DFT results

## PZT 50/50 (R3m), Ag replacing Zr (Ag_Zr)
HSE results
dNN(Ag–O) at q = -3: 2.12 Å
displacement of Ag from the lattice site in charge state -3: 0.52 Å